At the r2SCAN+SOC level, a (110)-oriented surface of tetragonal Ca5Zn4Ga (space group P4/mmm) (10.2-Å-thick slab) shows a density of states N(E) averaged over approximately E_F ± 0.2 eV of 0.645 states/eV per atom.

According to r²SCAN, RuCoNi (space group I4mm) has a density of states N(E) averaged over approximately E_F ± 0.2 eV of 1.073 states/eV per atom, an average v_F of 3.350 10⁵ m/s, a spin polarisation of the electronic states near the Fermi level of -13.63 % and a highest spin magnetic moment among all atomic sites of 1.994 μB.

At the r²SCAN level, a (010)-oriented surface of orthorhombic TaSi2C3 (space group Cmc2_1) (8.5-Å-thick slab) shows a density of states N(E) averaged over approximately E_F ± 0.2 eV of 0.409 states/eV per atom.

According to HSE, the (110) surface of Pt3Cu2 (space group P4/m) (12.9 Å film) has a density of states N(E) averaged over approximately E_F ± 0.2 eV of 0.577 states/eV per atom.

According to rev-vdW-DF2, monoclinic molybdenum diarsenide (space group C2/m) has a density of states N(E) averaged over approximately E_F ± 0.2 eV of 0.365 states/eV per atom.

At the optPBE-vdW level, a (100)-oriented surface of tetragonal vanadium digermanide (space group I4/mmm) (9.7-Å-thick slab) shows a density of states N(E) averaged over approximately E_F ± 0.2 eV of 0.611 states/eV per atom.

At the HSEsol level, hexagonal Ca3Pt2In3 (space group P-62m) shows a density of states N(E) averaged over approximately E_F ± 0.2 eV of 0.461 states/eV per atom.

At the HSE level, a (10-10)-oriented surface of hexagonal MgNi2In (space group P6_3/mmc) (3.7-Å-thick slab) shows a density of states N(E) averaged over approximately E_F ± 0.2 eV of 0.548 states/eV per atom.

According to GGA-PBEsol, a (11-20)-oriented surface of rhombohedral RuPt (space group R-3m) (8.1-Å-thick slab) has a density of states N(E) averaged over approximately E_F ± 0.2 eV of 1.592 states/eV per atom.

At the GGA-PBEsol level, a (100)-oriented surface of orthorhombic MnAu2Sn6 (space group Immm) (9.0-Å-thick slab) shows a density of states N(E) averaged over approximately E_F ± 0.2 eV of 0.487 states/eV per atom, a spin polarisation of the electronic states near the Fermi level of -12.19 % and a highest spin magnetic moment among all atomic sites of 3.421 μB.

At the AM05 level, FePt2Ni6 (space group C2/m) shows a density of states N(E) averaged over approximately E_F ± 0.2 eV of 1.231 states/eV per atom, a spin polarisation of the electronic states near the Fermi level of -55.68 % and a highest spin magnetic moment among all atomic sites of 2.885 μB.

At the GGA-PBEsol level, tetragonal RbCuFCl2 (space group I4/mcm) shows a density of states N(E) averaged over approximately E_F ± 0.2 eV of 0.207 states/eV per atom.

At the r²SCAN level, a (110)-oriented surface of Heusler TaNi2Al (10.5-Å-thick slab) shows a density of states N(E) averaged over approximately E_F ± 0.2 eV of 0.572 states/eV per atom.

According to SG4, the (10-10) surface of PtCu4Ga (space group P-3m1) (3.6 Å film) has a density of states N(E) averaged over approximately E_F ± 0.2 eV of 0.487 states/eV per atom.

At the LDA level, a (110)-oriented surface of tetragonal Ta3Ru2Al (space group P4/mmm) (6.3-Å-thick slab) shows a density of states N(E) averaged over approximately E_F ± 0.2 eV of 0.753 states/eV per atom.

According to BEEF-vdW, a (110)-oriented surface of tetragonal Ti2RuAu (space group P4/mmm) (8.6-Å-thick slab) has a density of states N(E) averaged over approximately E_F ± 0.2 eV of 1.014 states/eV per atom.